DFT results

1. (001)-oriented dithallium tritelluride surface (C2/c, no. 15), Te-terminated, with Te and Tl beneath, from the bulk band edges: r2SCAN+rVV10 E_vac − E_CBM 4.30 eV
2. (10-10)-oriented ferroelectric barium aluminum oxide surface, O-terminated, with 2 Al beneath, from the bulk band edges: DFT-r2SCAN E_vac − E_CBM 2.16 eV
3. (31-42)-oriented Sr₆BiFe(BO₃)₆ surface (R-3, no. 148), terminated by 2 O, with O beneath, from the bulk band edges: r2SCAN+U E_vac − E_CBM 3.06 eV
4. (100)-oriented Mg₅Si₂O₈F₂ surface (P2₁/c, no. 14), Mg-terminated, with F beneath, from the bulk band edges: DFT-r2SCAN E_vac − E_CBM 0.51 eV
5. Pb2O3 (R-3), (01-18) surface, ending in Pb over half a plane of O, half a plane of O, Pb, half a plane of O, Pb, half a plane of O, Pb, 2 O and Pb, from the bulk band edges: DFT-r2SCAN E_vac − E_CBM 3.74 eV
6. (010)-oriented Cd₃Se₂S surface (Cc, no. 9), Cd₂SeS-terminated, with Cd₂Se₂ beneath, from the bulk band edges: r2SCAN+rVV10 E_vac − E_CBM 4.89 eV
7. (10-1)-oriented InSb₂S₄F surface (C2/m, no. 12), S-terminated, with SbF beneath, from the bulk band edges: r2SCAN+rVV10 E_vac − E_CBM 4.34 eV
8. (010)-oriented manganese silicon nitride surface (Pna2₁, no. 33), N-terminated, with MnSi beneath, from the bulk band edges: DFT-HSE06 E_vac − E_CBM 1.68 eV
9. (001)-oriented BaMg₂O₃ surface (Immm, no. 71), BaO-terminated, with Mg beneath, from the bulk band edges: DFT-HSE06 E_vac − E_CBM -0.68 eV
10. (010)-oriented Pb₃ZrTi₂O₉ surface (Pmm2, no. 25), ZrO₂-terminated, with PbO beneath, from the bulk band edges: DFT-HSE06 E_vac − E_CBM 2.20 eV
11. (100)-oriented Ga₂SnO₄ surface (Ama2, no. 40), SnO-terminated, with O beneath, from the bulk band edges: DFT-HSE06 E_vac − E_CBM 2.67 eV
12. (010)-oriented BaNb₈O₁₄ surface (Pbam, no. 55), O-terminated, with half a plane of O and 2 Nb beneath, from the bulk band edges: DFT-r2SCAN E_vac − E_CBM 5.76 eV
13. (010)-oriented calcium metastannate surface (Pnma, no. 62), CaO-terminated, with O beneath, from the bulk band edges: DFT-r2SCAN E_vac − E_CBM 1.96 eV
14. (001)-oriented Li₂Cu₂TeO₆ surface (C2/m, no. 12), terminated by half a plane of Li, with 2 O, pattern: 1 of 2 that end so beneath, from the bulk band edges: DFT-HSE06 E_vac − E_CBM 1.67 eV
15. (010)-oriented wurtzite-stannite copper cadmium germanium sulfide surface, terminated by 2 S, with 2 Cu beneath, from the bulk band edges: DFT-r2SCAN E_vac − E_CBM 4.38 eV
16. (010)-oriented La₂NiO₄ surface (Cmce, no. 64), O-terminated, with La beneath, from the bulk band edges: DFT-HSE06 E_vac − E_CBM 0.55 eV
17. (10-1)-oriented C₃H₄KN₇O surface (P2₁, no. 4), terminated by K (out of KH), with O, H (out of KH) and HN₂ beneath, from the bulk band edges: DFT-HSE06 E_vac − E_CBM 0.56 eV
18. (210)-oriented Sr₃LaP₃ surface (P2₁3, no. 198), SrLa-terminated, with P beneath, from the bulk band edges: r2SCAN+rVV10 E_vac − E_CBM 1.75 eV
19. (100)-oriented In₂MoO₆ surface (P4₂/mnm, no. 136), O-terminated, with 2 O beneath, from the bulk band edges: DFT-r2SCAN E_vac − E_CBM 6.47 eV
20. Cs3AlO3 (P21/c), (010) surface, ending in Cs over Cs and O, from the bulk band edges: DFT-HSE06 E_vac − E_CBM -0.72 eV
21. (121)-oriented orthorhombic perovskite scandium orthoaluminate surface, O-terminated, with 2 O, O and O beneath, from the bulk band edges: DFT-HSE06 E_vac − E_CBM 1.79 eV
22. (01-12)-oriented CoMoF₆ surface (R-3, no. 148), terminated by half a plane of F, with 2 F and CoMo beneath, from the bulk band edges: DFT-HSE06 E_vac − E_CBM 5.69 eV
23. (001)-oriented SrLuCuSe₃ surface (Cmcm, no. 63), terminated by half a plane of SrCuSe, with Se beneath, from the bulk band edges: DFT-HSE06 E_vac − E_CBM 3.30 eV
24. GdCuO2 (P63/mmc), (10-10) surface, ending in CuO2 over 2 Gd, from the bulk band edges: DFT-r2SCAN E_vac − E_CBM 2.19 eV